Computed values

Crystal, Space group, System, Functional, Remark, Result, experiment
CrMo₃O₁₂, Pm, -, rev-vdW-DF2, -, formation energy from the elements -1.97 eV atom⁻¹, -
fcc Ni, -, -, PBEsol, -, net magnetic moment μ 0.66 μ_B/atom, saturation moment per atom 0.6 μB (bulk)
Sr2HfPbO6, P4/mmm, -, r²SCAN+rVV10, -, theoretical lowest direct bandgap 1.741 eV, -
InGaAl₂O₆, Cm, -, SevenNet-l3i5 (machine-learned potential), -, G_H 69.67 GPa; VRH-averaged elastic modulus E 181.6 GPa; polycrystalline Poisson's ratio ν (Hill average) 0.303; polycrystalline P-wave velocity 7.050 km s⁻¹; v_t (polycrystal) 3.745 km s⁻¹; elastic Debye temperature θ_D 557.2 K, -
GaAlN₂, P3m1, (0001) plane strained biaxially by +3%, PBEsol, without LO-TO splitting, highest Γ-point phonon frequency 793 cm^-1, -
NaSr₃BiO₆, R-3c, -, PBE0@PBE, -, theoretical lowest direct bandgap 4.185 eV, -
ZrTa₂C₃, C2/m, "C2/m ordering, 50% unlike pairs", PBEsol, -, atomic volume 11.5 Å³/atom, -
BiMn₂ScO₆, R3, -, PBE, -, largest local magnetic moment (spin contribution) 4.039 Bohr magnetons, -
ZnSiSb2, P3m1, +1.2% uniaxial strain along [0001], PBE, -, electronic density of states near the Fermi level (within about 0.2 eV) 0.312 states/eV per atom; energy difference ΔE with respect to the unstrained lattice 1.056 meV per atom; uniaxial normal stress (compression negative) 1.002 GPa, -
ScCdInC₂, P-4m2, -, PBE, -, atomic volume 17.6 Å³/atom, -
Lu2CH2, I-4m2, -, PBEsol, -, effective mass of electrons 1.62 mₑ, -
Co₃Ag₃Sb₂, P4mm, -, r²SCAN, -, electronic density of states near the Fermi level (within about 0.2 eV) 0.540 states/eV per atom; spin polarization near the Fermi level -54.11 %; largest local magnetic moment (spin contribution) 2.047 Bohr magnetons, -
CdFe₂O₄, I4₁/amd, (001) plane strained biaxially by +2%, HSE06, -, largest local magnetic moment (spin contribution) 4.213 Bohr magnetons, -
HfGe₃O₈, Cmmm, -, PBE, -, atomic volume 10.5 Å³/atom, -
MoAl₂, P4/mmm, (001) plane strained biaxially by +0.75%, PBE, -, electronic density of states near the Fermi level (within about 0.2 eV) 0.503 states/eV per atom; mean Fermi speed 4.061 10⁵ m/s; energy difference ΔE with respect to the unstrained lattice 1.297 meV per atom; average in-plane stress (σ_xx + σ_yy)/2 (tensile > 0) 1.423 GPa, -
In₂GaN₃, Cmc2₁, -, PBE, -, atomic volume 14.5 Å³/atom, -